Simulation summary

[r2SCAN] HfTaB3 (space group Cmcm): formation energy per atom = -1.0 eV atom⁻¹